Simulation summary

We ran PBEsol on the polar Pca2₁ phase of Hf0.5Zr0.5O2 with 3.12 cat.% Ga and F on 1.56% of anion sites (cell and ions relaxed to zero stress, single Zr16Hf15GaO63F SQS cell) and found that its mean static permittivity (at fixed strain) is 24.3, its static permittivity along the long axis a (at fixed strain) is 21.5, its static permittivity along b (at fixed strain) is 26.4 and its static permittivity along the polar axis c (at fixed strain) is 25.1.
When an O atom (bonded to 3 In and 1 Zn; 3.43 Å from the defect) at an O vacancy (charge +2; the missing O was bonded to 1 Ga and 2 Zn; nearest metals Zn at 2.0 Å, Ga at 2.4 Å, Zn at 2.7 Å, Zn at 2.8 Å and Ga at 3.3 Å) in In-Ga-Zn oxide (amorphous, 2:1:3 metal atomic ratio) is calculated with r²SCAN (remark: not checked against measurements; a learned potential made the glass; includes a lasting rearrangement of the glass; without the cell's charged background, about 0.2 eV higher per unit of positive charge; with the core hole its sign may differ), the initial-state O 1s binding-energy shift (relative to its element's mean in the defect-free film) is -0.31 eV and the initial-state O 1s binding-energy shift (relative to the same atom without the defect) is -0.09 eV.
We ran ωB97X-D3(BJ) on the gas-phase oxidative addition TaHCp2 + H2O → TaH2Cp2(OH) (remark: the path may end in a higher isomer of the product) and found that its O-H distance (broken bond, in the product) is 3.51 Å, its O-H Mayer bond order (broken bond, in the product) is 0.00, its Ta-O distance (new bond in the product) is 2.04 Å, its Ta-O Mayer bond order (new bond in the product) is 1.01, its Ta-H distance (new bond in the product) is 1.73 Å and its Ta-H Mayer bond order (new bond in the product) is 0.85.
When the gas-phase dissociative electron attachment e⁻ + SbMe2Ph → SbMe2 + Ph⁻ is calculated with r2SCAN-D4//ωB97X-D3(BJ) (remark: not checked against measurements), the thermochemical threshold energy at 0 K is 1.85 eV.
We ran r2SCAN molecular dynamics on the recoil ejection of Hf from the surface of monoclinic HfO2(-111) hydroxylated with 2.3 nm⁻² terminal OH and 2.3 nm⁻² bridging OH (kick along the outward normal to the Hf atom, which has 6 Hf-O bonds to the surface and lies 2.28 Å below the highest atom, 1.31 nm² cell at 0 K, one trajectory after a recoil of 22.24 eV, the departing fragment being the kicked atoms with any ligands that hung on them, less any that have broken away) (remark: may be off, as the trajectory didn't conserve energy well) and found that its force pulling the departing fragment back (at 11.8 fs) is 6.97 eV/Å, its force pulling the departing fragment back (at 22.3 fs) is 7.98 eV/Å, its force pulling the departing fragment back (at 34.3 fs) is 7.62 eV/Å, its force pulling the departing fragment back (at 49.3 fs) is 5.05 eV/Å, its force pulling the departing fragment back (at 65.8 fs) is 3.71 eV/Å and its force pulling the departing fragment back (at 85.3 fs) is 5.71 eV/Å.
We ran r²SCAN on Al diffusion along the fcc-Cu (001) Σ5 twist grain boundary (remark: this method missed its lab check; may depend on the cell's width) and found that its activation energy including any defect formation (along [-130]) is 0.89 eV, its activation energy in the easiest direction minus the bulk's is -0.99 eV and its activation energy in the easiest direction minus the bulk's, plus the segregation energy is -1.08 eV.
We ran HSE06 ΔSCF on r2SCAN geometries on the Cl–Sc complex (Cl_O–Sc_Zr) in m-ZrO2 (charge +2, on the O site with 3 Zr at 2.05 to 2.16 Å, atom: Cl with 2 O at 1.73 to 2.25 Å, 1 Sc at 2.45 Å and 4 Zr at 2.69 to 3.25 Å, part of the defect) (remark: such values missed their lab check, which had only other elements) and found that its core-level Cl 2p binding-energy shift (relative to Cl on O's site at charge +1) is 2.26 eV.
We ran HSE06 on the Ga–Mg complex (Ga_Al–Mg_Al) in α-Al2O3 (charge +2, spin 3/2, about C1 symmetry, nucleus: O with 3 Al at 1.90 to 1.99 Å, 2.69 Å from the atom with the most spin, the higher in isotropic coupling's size of 2 such) and found that its net p spin on the atom (in its PAW sphere) is 0.656 electrons.
When an N vacancy near the interface of Si3N4 on the polar faces of GaN (6.0 Å into the GaN from interface 2, the N face, (000-1), of GaN against Si3N4) is calculated with HSE06 (remark: one site in one model; shallow levels aren't counted), the stable charge with the Fermi level at the VBM of GaN is 3 e and the stable charge with the Fermi level at the CBM of GaN is -1 e.
When scission of Al(CH3O)Cl* into AlCl* and CH3O* on Al-terminated ZrAl3 (110) in the D0₂₃ (ZrAl3-type) structure is calculated with r2SCAN+rVV10//rev-vdW-DF2 (remark: this method puts whole depositions too far uphill), the reaction energy (each species adsorbed separately) is 0.29 eV.
We ran r2SCAN ΔSCF on HSE06 geometries on an N atom (bonded to 4 Si at 1.73 to 1.97 Å; 3.0 Å from the defect's centre; 4.1 Å into the amorphous Si3N4 from the interface at the N face (000-1) of Al0.25Ga0.75N) at interstitial H (charge -1; 5.4 Å into the amorphous Si3N4 from the interface at the N face (000-1) of Al0.25Ga0.75N) in a stack of Si3N4 on the polar faces of Al0.25Ga0.75N (remark: atoms' shifts narrowly missed their lab check; one small model of the interface; includes a wider rearrangement of the stack) and found that its core-level N 1s binding-energy shift (relative to the same atom without the defect) is 1.21 eV.
We ran rev-vdW-DF2//r2SCAN+rVV10 on the reaction PdI2* → Pd vacancy + PdI2(g) at a top Pd atom (originally bonded to 4 Cl) on α-PdCl2(110) (1.55 nm² cell) (remark: not checked against measurements; another spin state is close in energy) and found that its desorption energy of the etch product is 4.61 eV.
We ran PBEsol with a finer k-mesh on r2SCAN+rVV10 geometries on a shorted capacitor of wurtzite Al0.67Sc0.33N (0001) between Mo(110) electrodes (8 cation planes thick, ordered alloy with zigzag chains of the rarer cation, bcc Mo strained to fit the film, single domain, with Y in place of all the outermost cations at its top interface) (remark: not checked against measurements; an interface reacted; an energy is sensitive to spin) and found that its energy difference between the polarities (polarized up minus down) is 0.34 J/m².
We ran PBEsol on Ag diffusion along the coincidence interface of Cu(111) with Al-terminated α-Al2O3(0001) (matched at 13:4 surface cells, rotated by 13.9°, Al2O3 strained by -4.2% and -4.2%) (remark: the same calculation in r2SCAN missed its lab check; an idealized interface; the cell's two interfaces act on each other across the thin layer) and found that its energy of the substitutional Ag above the most stable state of Ag there is 0.00 eV.
We ran ωB97M-V//ωB97X-D3(BJ) on the capture of a free electron by vapor-phase Cr(CO)4(NH3) with dissociation to Cr(CO)4⁻ + NH3 (remark: not checked against measurements) and found that its thermochemical threshold energy at 0 K is -0.23 eV.
When the Al–N complex (Al_Y–N_O) in C-type Y2O3 (charge +4, C1 symmetry, local vibrational mode: the 3rd highest of 6) is calculated with RPBE at r2SCAN's lattice (remark: its lab check passed, but had no case like this), the harmonic wavenumber is 814 cm-1.
We ran RPBE//rev-vdW-DF2 on CH2CNH adsorbed on Co/Si-terminated CoSi2(110) (remark: the same calculation in rev-vdW-DF2 missed its lab check on binding energies) and found that its harmonic free energy of adsorption at 10 Pa (200 °C) is -0.08 eV, its harmonic free energy of adsorption at 10 Pa (300 °C) is 0.21 eV and its harmonic free energy of adsorption at 10 Pa (400 °C) is 0.49 eV.
We ran RPBE//r2SCAN+rVV10 on a neutral Ge atom on In's site in clean InP(110) (1.47 nm² cell) (remark: r2SCAN+rVV10 missed its lab check; may include the trapping of the dopant's carrier) and found that its segregation energy from the sixth atomic layer to the top atomic layer (negative if favourable) is -0.52 eV, its segregation energy from the sixth atomic layer to the second atomic layer (negative if favourable) is -0.17 eV, its segregation energy from the sixth atomic layer to the third atomic layer (negative if favourable) is -0.14 eV and its segregation energy from the sixth atomic layer to the fourth atomic layer (negative if favourable) is 0.00 eV.
When the aqueous cleavage of the Si-O bond of Si(CH3)2(OH)-OSi(OH)3 (a cluster model of a low-k organosilicate) by HF with HCl (3 further explicit waters, etchant at 1 mol/L, its parts already together, associative path) is calculated with ωB97M-V/SMD//B3LYP-D4 (remark: this method missed its lab check), the electronic energy of the reactant complex relative to the separated reactants is -71.2 kJ/mol, the electronic energy of the first transition state relative to the separated reactants (Si-F forms and 2 H transfers) is -32.7 kJ/mol, the electronic energy of the intermediate relative to the separated reactants (adduct) is -45.0 kJ/mol, the electronic energy of the second transition state relative to the separated reactants (Si-O breaks and 2 H transfers) is -12.4 kJ/mol and the electronic energy of the product complex relative to the separated reactants is -81.3 kJ/mol.
When Re on In's site in free-standing monolayer InSe is calculated with rev-vdW-DF2, the most stable charge with Fermi level in mid gap is 0.00 e.
When the etch step *TiCl2 + *O + HF(g) + HF(g) → *TiCl2-F + *O-H + HF(g), where F is shared with Ti (HF splitting its H-F bond over TiCl2 and O, with a second HF as the proton's relay) on (110)-oriented rutile TiO2 whose chlorinated surface holds 2.6 terminal and 2.6 bridging Cl ligands per square nanometre (site with four Ti–O bonds (1.83, 1.84, 1.96, 2.01 Å) and two Ti–Cl bonds (2.47, 2.50 Å) on one Ti in the starting structure, 1.15 nm² per cell) is calculated with r2SCAN+rVV10 (remark: includes the strain of a crowded layer; sensitive to the slab's thickness; the saddle covers only a later part of the step), the Bader charge of the reacting Ti atom at the transition state is 2.28 e and the Bader charge of the reacting O atom at the transition state is -1.27 e.
When an O atom (neighbours Ga at 1.96 Å (which has 5 O), Zn at 2.08 Å (5 O), In at 2.15 Å (6 O), In at 2.18 Å (5 O)) in In-Ga-Zn oxide (amorphous, 1:1:2 metal atomic ratio) (defect-free, melt-quenched sample 7, broadened by 1 eV, energy scale aligned to the experimental peak of ZnO) is calculated with r2SCAN with a full core hole (remark: not checked against measurements; a learned potential made the glass), the peak cross-section of the O K-edge absorption (1st of 2 peaks) is 0.98 Mb and the peak cross-section of the O K-edge absorption (2nd of 2 peaks) is 0.88 Mb.
When tantalum-doped α-Ga2O3 (R-3c), 3.12% Ga-site substitution, 1.3×10²¹ cm⁻³ (dopants neutral and periodically arranged, cell fixed at undoped r2SCAN, Wyckoff site symmetry 1, no SOC) is calculated with LAK on r2SCAN geometries (remark: not checked against measurements; another form is close in energy, and other methods may prefer it), the mean energy of the second-lowest majority-spin Ta d level in the conduction band (above the valence band edge) is 5.18 eV, the bottom of the second-lowest majority-spin Ta d level in the conduction band (above the valence band edge) is 5.17 eV, the top of the second-lowest majority-spin Ta d level in the conduction band (above the valence band edge) is 5.19 eV, the filling of the second-lowest majority-spin Ta d level in the conduction band is 0.0 % and the share on Ta of the second-lowest majority-spin Ta d level in the conduction band is 73 %.
When a Zn atom (with a share of the trapped electrons; neighbours O at 1.93, 2.01 and 2.05 Å; nearest metal Ga at 2.50 Å; 2.74 Å from the defect) at interstitial H (charge -1; as a hydroxyl; nearest metals Zn at 2.4 Å, Zn at 2.4 Å, Zn at 2.6 Å, Zn at 2.7 Å and Zn at 3.2 Å) in Ga-Zn-O in the amorphous phase (Ga:Zn at. ratio 1:1) is calculated with r²SCAN (remark: a learned potential made the glass; metals trap two of the electrons; includes a lasting rearrangement of the glass), the gain of s electrons in the atom's sphere (relative to the same atom without the defect) is 0.05.
We ran r2SCAN+rVV10 on the fluorinated β-Ga2O3 (010) surface in reconstructed form, terminal and bridging F present, with 0.7 O per nm² replaced by 2 F each (surface area of 1.37 nm² per cell) (remark: a rebuilt layer, which a real surface needn't reach) and found that its number of broken back bonds in the cell is 2.
We ran RPBE on r2SCAN geometries on Sc diffusion via vacancies in Al2 Cu1 (space group I4/mcm) (replacing aluminum, with an aluminum-site vacancy as its partner) (remark: not checked against measurements; an upper bound; activation energies built on it missed their lab check) and found that its migration barrier (within the (110) plane) is 1.61 eV, its upper bound on the migration barrier (in all three dimensions) is 2.14 eV and its top of the highest hop in which the guest moves (above the lowest guest-vacancy pair) is 1.42 eV.
We ran rev-vdW-DF2 on the band of the O-H stretch of OH bonded to Si (one mode per cell) at the reacting site before the step O-SiMe3* + WF6 → O-WF5* + SiMe3F (earlier: SiMe3(NMe2) binds at O-H and loses NMe2 as HNMe2) on (101)-oriented alpha-cristobalite SiO2 with 4.9 Q3 Si-OH surface sites per nm² (in-plane cell area of 1.6 nm²) (remark: such values missed their lab check in r2SCAN+rVV10) and found that its harmonic wavenumber is 3653 cm-1.
We ran r2SCAN+rVV10 on the reaction Na-O + HF → Na-F + H-O of one molecule with one Na-O bond in a-Na2Si2O5 (at one 2.2 Å bond picked for a low transition state and for a low product, with the attacked Na bonded to 3 O, and the leaving O to 1 Si and 2 Na at angles of 87° and 145° to the bond, in the product) (remark: a learned potential made the glass; other bonds change too; the molecule falls apart with no barrier) and found that its Bader charge of the attacked Na is 0.89 e, its Bader charge of the leaving O is -1.50 e, its Bader charge of the molecule's F is -0.89 e and its Bader charge of the transferred H is 0.66 e.
We ran HSE06 on r2SCAN geometries on an O atom (bonded to 4 Zn; 1.81 Å from the defect) at an O vacancy (charge +2; the missing O was bonded to 4 Zn; nearest metals Zn at 1.6 Å, Zn at 1.9 Å, Zn at 2.2 Å, Zn at 2.5 Å and Zn at 3.1 Å) in Ga-Zn-O in the amorphous phase (Ga:Zn at. ratio 1:5) (remark: such values missed their lab check; a learned potential made the glass; includes a lasting rearrangement of the glass) and found that its quadrupole coupling C_Q of ¹⁷O is 2.71 MHz.
When V_O near the orthorhombic HfO2(100)/amorphous SiO2 interface (a-SiO2 side, 1.9 Å from interface 1, site with 2 Si nearest neighbors) is calculated with HSE06 (remark: one site in one model; this method missed its lab check), the isotropic Si-29 hyperfine coupling of the atom with the most spin (charge state +1) is -262.0 MHz.
When Hf0.5Zr0.5O2:Sr (Pca2₁, 6.25% cation-site substitution, 3.12% of O sites vacant for charge balance) ((001) film, +2% biaxial strain, Hf15Zr15Sr2O62 SQS cell, homogeneous polarization switching via Pbcm with O crossing the cation planes) is calculated with r2SCAN+rVV10, the volume per cation site (at the transition state) is 34.09 Å³ and the calculated band gap (at the transition state) is 3.8 eV.
We ran PBEsol + harmonic transition-state theory on rescaled r2SCAN geometries and vibrations on S_i migration in Si2 V1 (space group P6_222) (S displacing Si from its site, fastest direction lying in the (001) plane) (remark: not checked against measurements; an unconverged hop may be higher; most of the impurity would be trapped at vacancies, so a measured diffusivity would be lower; reaching this path from the most stable site may cost more) and found that its log10 of the diffusivity in m²/s (100 °C) is -12.1, its log10 of the diffusivity in m²/s (400 °C) is -9.7, its log10 of the diffusivity in m²/s (800 °C) is -8.6, its activation energy of diffusion (Arrhenius slope at 400 °C) is 0.39 eV and its log10 of the diffusion prefactor D0 in m²/s (400 °C) is -6.7.